Calculated properties

| Formula | Space group | Case | Functional | Remark | Result |
|---|---|---|---|---|---|
| rhombohedral Al8ZrC7 | R-3m | - | r2SCAN+rVV10 | - | formation energy per atom -0.3 eV atom⁻¹ |
| cubic Ca4Sb3 (310) surface | I-43d | - | r²SCAN | - | surface energy σ 0.6 J/m² |
| orthorhombic InCd2AgS4 | Cmmm | - | r2SCAN+rVV10 | - | magnetization M 0.0 μ_B/atom |
| cubic WV3C4 | Pm-3m | - | r²SCAN | - | volume per atom 9 Å³/atom |
| tetragonal Ta26CsS4 | P4/mmm | - | r²SCAN | with spin-orbit coupling | decomposition energy ΔE_d (compound minus competing phases) 33 meV atom⁻¹ |
| Ca2Al2S5 | C2/c | - | HSE | - | calculated minimum direct band gap 4.44 eV; ρ 2.37 g/cc; decomposition energy ΔE_d (compound minus competing phases) 76 meV atom⁻¹ |
| orthorhombic IrRuY2 (001) surface | Pmma | - | r²SCAN | on the first side of (001), C next to Y, H to Ir | dissociative chemisorption energy of CH4 with fragments on neighbouring sites at the r²SCAN level -0.21 eV |
| monoclinic In4Mg19Ba6 | C2/m | - | r²SCAN | - | ρ 3.41 g/cc; decomposition energy ΔE_d (compound minus competing phases) 12 meV atom⁻¹; cohesive energy 2.08 eV atom⁻¹; total DOS at the Fermi energy 0.37 per eV per atom |
| monoclinic Ru3CsO6 | P2_1/m | - | r2SCAN+U | - | magnetization M 0.0 μ_B/atom |
| Ni7CuGe2Si2 | P-62m | (22-41) surface | r²SCAN | - | adsorption energy E_ads of H at the r2SCAN level -0.79 eV |
| Sc3Ag2Zn2 | I4/mmm | (110) surface | r²SCAN | - | work function φ 4.0 eV |
| orthorhombic BiY2TlO7 | C222_1 | - | HSE | - | calculated minimum direct band gap 1.94 eV |
| monoclinic SnMgO3 | P2_1/c | - | a fit to the RPA's screening (on r2SCAN's bands) | - | range-separation parameter μ 1.43 Å⁻¹ |
| Hf11Nb5N16 | Cm | neutral N vacancy, N-rich | r²SCAN | - | energy of formation 2.6 eV |
| tetragonal WScBaKO6 | P4/nmm | - | r²SCAN | - | ρ 6.25 g/cc; decomposition energy ΔE_d (compound minus competing phases) -11 meV atom⁻¹; cohesive energy 6.18 eV atom⁻¹ |
| tetragonal Sc2TeO6 | P4_2/mnm | ion: Cu, by: interstitial, directions: 1 | HSE06 (on a learned potential's structures, which DFT didn't relax again where its forces were small, with any size correction from that potential's own relaxations, and in HSE06's lattice) | - | lowest barrier to long-range interstitial Cu migration with the HSE06 hybrid functional 1.01 eV |